DFT results

Within HSE06, an N vacancy near the interface of Si3N4 on the polar faces of GaN (4.0 Å into the amorphous Si3N4 from interface 2, the N face, (000-1), of GaN against Si3N4, at a site bonded to 3 Si) (remark: one site in one model; the defect moves or rebonds away from this site; this method missed its lab check; includes rebonding) is found to have a ΔQ (+1/-1) of 5.8 amu^½ Å.
loss of one H atom from adsorbed CHCHCHCHCH to the surface, forming CHCHCCHCH* and H*, on Al-terminated CuAl₂(001) (θ phase) was studied in RPBE//rev-vdW-DF2 (remark: not checked against measurements), where its ΔE of reaction with adsorbates at infinite separation equals 0.01 eV.
TiBr4 adsorbed on amorphous SiO₂ surface bearing 4.1 OH groups per nm² (cell footprint 1.45 nm²) was studied in rev-vdW-DF2//r²SCAN+rVV10 (remark: not checked against measurements; one patch of a glass that a learned potential made; the reference surface relaxed to a lower form; the slab has a lower form), where its energy of molecular adsorption, with negative values meaning bound equals -0.59 eV.
An O atom (neighbours Ga at 1.90 Å (which has 4 O), Zn at 2.02 Å (5 O), Zn at 2.07 Å (4 O), Zn at 2.10 Å (5 O); 3.96 Å from the defect) at an O vacancy (charge 0; the missing O was bonded to 1 In, 1 Ga and 1 Zn; nearest metals Ga at 1.4 Å, Zn at 1.5 Å, In at 2.8 Å, Ga at 3.3 Å and Zn at 3.5 Å) in amorphous multicomponent oxide with In, Ga and Zn cations in a mole ratio of 1:1:4 was studied in r2SCAN (remark: such values missed their lab check; a learned potential made the glass), where its ¹⁷O C_Q equals 2.03 MHz and its EFG tensor asymmetry equals 0.68.
the protonolysis reaction IrH(CO)₄(g) + CH₃OH(g) → Ir(CH₃O)(CO)₄(g) + H₂(g) was studied in ωB97X-D3(BJ), where its 298 K reaction entropy at 1 bar equals -37.1 J/(mol K) and its ΣZPE(products) − ΣZPE(reactants) equals -21.1 kJ mol⁻¹.
Within DD-RSH-CAM, Ru on Si's site in 3C-SiC (F-43m) is found to have a lowest value of q among the stable charge states of 0.00 e.
Within scalar-relativistic MP2, an isolated pair of neutral Se and Ru atoms (lowest electronic state found, relative to the separate atoms) (remark: not checked against measurements) is found to have an interaction energy ΔE_int at 2 Å of -3.268 eV.
A Zn atom (neighbours O at 1.91, 1.98, 2.17 and 2.20 Å; nearest metal In at 2.79 Å; 2.19 Å from the defect) at an O vacancy (charge +1; the missing O was bonded to 1 In and 2 Zn; nearest metals Zn at 1.7 Å, Zn at 2.2 Å, In at 2.2 Å, Zn at 2.8 Å and In at 3.2 Å) in amorphous In-Ga-Zn oxide (In:Ga:Zn = 1:1:2) was studied in HSE06 on r²SCAN geometries (remark: a learned potential made the glass; it may ionize in a larger cell; this form is never the stable one in HSE06), where its s contribution to the local spin moment in the PAW sphere equals 0.008 electrons, its np↑ − np↓ within the atomic PAW sphere equals 0.011 electrons and its spin-up minus spin-down d occupation in the atom's PAW sphere equals 0.012 electrons.
Within rev-vdW-DF2, an ordered monolayer of the amine C4H11N (R-NH2 → RNH2*, R = butyl) on bare α-Al₂O₃(0001) slab (molecules packed at 5.11 per nm², 1 to a cell) (remark: this kind of calculation missed its lab check; such changes were mostly too negative) is found to have a surface-dipole contribution to the work function change on coating (vacuum-level step, no band bending) of -3.68 eV.
The Zn-Ga pair (Zn_Si–Ga_Si) in diamond cubic Si (charge 0, spin 1/2, about Cs symmetry, nucleus: Si with 4 Si at 2.36 to 2.37 Å, 3.82 Å from the atom with the most spin, mean of 2 alike) was studied in PBEsol on HSE06 geometries (remark: probably depends on the cell's size; the isotropic part lacks core polarization), where its isotropic ²⁹Si hyperfine parameter A_iso equals -4.30 MHz and its anisotropic ²⁹Si hyperfine constant b (A∥ = a + 2b) equals -2.24 MHz.
The etch step *OH + *OH → *O + H2O(g) (H2O forming from OH and a neighbouring OH; once the site has reacted with 2 HCl) on unmodified anatase TiO₂(101) (simulation cell with a 1.16 nm² cross-section parallel to the surface) was studied in ωB97M-V//r²SCAN+rVV10 (remark: not checked against measurements), where its ΔE_des of the gaseous product equals 0.70 eV.
An O atom (in C3H9OSi; bonded to Si, and to 2 Al and Ru of the surface) of reacted SiMe3(OMe) (split into C3H9OSi (on Al and Ru) and CH3 (on Al and Ru)) on pristine RuAl(110) (θ = 1.00 nm⁻²) was studied in PBEsol ΔSCF on r²SCAN+rVV10 geometries (remark: its lab check passed, but had no case like this; other products may be lower), where its O 1s core-level binding energy (CLBE, Fermi-level reference, aligned to one measured peak) equals 531.45 eV.
Within HSE06 on r²SCAN+rVV10 geometries, HfO₂ (polar orthorhombic Pca2₁) doped with Ni on 3.12% of the cation sublattice and charge-balanced by vacancies on 1.56% of O sites (fully relaxed, one Hf₃₁NiO₆₃ SQS, uniform switching through the tetragonal P4_2/nmc structure) (remark: not checked against measurements; the tetragonal structure is distorted) is found to have a ΔEsw (switching barrier) of 68.9 meV per formula unit.
Within r²SCAN+rVV10, a shorted capacitor of polar (Pca21) Hf0.5Zr0.5O2 (001) between Mo(110) electrodes (8 cation planes thick, ordered alloy, bcc Mo strained to fit the film, abrupt single-domain model, polarization counted from cubic fluorite, with 1/6 O removed for each outermost cation at its top interface, polarized away from the top interface, planes counted from the interface that the polarization points away from) (remark: not checked against measurements) is found to have a DOS at the Fermi level in cation layer 7 of 0.0078 per eV per cation and a DOS at the Fermi level in cation layer 8 of 0.16 per eV per cation.
Bis(ethylbenzene)molybdenum adsorbed on a full inhibitor layer of acetic acid (bound by AcOH + NH2* → C2H3O2* + NH3; 4.3 per nm²), less one molecule per cell, on amorphous Si3N4 with 4.3 NH2 and 4.3 NH per nm² (1.16 nm² cell, gas at 10 Pa) was studied in transition-state theory on optB88-vdW//r²SCAN+rVV10 (remark: not checked against measurements; one patch of a glass that a learned potential made; the slab has a lower form; with estimated vibrations), where its log10 θeq of the intact molecule at 250 °C, neglecting reactions equals -2.5.
An In atom (bonded to 5 O at 2.09 to 2.35 Å) in amorphous multicomponent oxide with In, Ga and Zn cations in a mole ratio of 3:2:1 (sample 2, generated by quenching, no defect introduced) was studied in HSE06 on r²SCAN geometries (remark: such values missed their lab check, which had only other elements; a learned potential made the glass), where its nuclear quadrupole interaction constant C_Q(¹¹⁵In) equals 86 MHz.